strontium iridium oxide (Sr3IrO6) in P2_1/c, (010) surface plane; r2SCAN+rVV10; surface energy σ: 1.34 J m-2
Cr3GeN(210) surface in P-42_1m; r2SCAN; surface energy σ: 1.52 J m-2
alpha-copper(II) metavanadate(101) surface; r2SCAN+rVV10; surface energy σ: 0.86 J m-2
Ca6Pt5 in Immm, (011) surface; r2SCAN; surface energy σ: 0.88 J m-2
AsCsEuSe3(111) surface in P2_1/c; r2SCAN+rVV10; surface energy σ: 0.35 J m-2
FTeY(110) surface in Cmcm; r2SCAN; surface energy σ: 0.45 J m-2
gold antimonide (Au7Sb) in Fm-3m, (100) surface plane; r2SCAN; surface energy σ: 0.58 J m-2
potassium magnesium telluride (K2MgTe2) in Ibam, (130) surface plane; r2SCAN+rVV10; surface energy σ: 0.30 J m-2
Ni-Cd compound NiCd in Fd-3m, (311) surface plane; r2SCAN; surface energy σ: 1.28 J m-2
ε-Cu3Sn(130) surface in Cmcm; r2SCAN; surface energy σ: 1.02 J m-2
thorium indium carbide (Th3InC2) in P6_3/mmc, (10-12) surface plane; r2SCAN; surface energy σ: 1.09 J m-2
scandium monogermanide(001) surface in Cmcm; r2SCAN; surface energy σ: 1.26 J m-2
NaHf5Te10 in P-1, (01-1) surface; r2SCAN+rVV10; surface energy σ: 0.19 J m-2
wurtzite-kesterite Ag2S4SiZn(011) surface; r2SCAN+rVV10; surface energy σ: 0.46 J m-2
Br9Nb2S4Tl5(011) surface in Immm; r2SCAN+rVV10; surface energy σ: 0.26 J m-2
Cu16Cd8Si8TeSe24S7 in Cm, (001) surface; r2SCAN; surface energy σ: 0.37 J m-2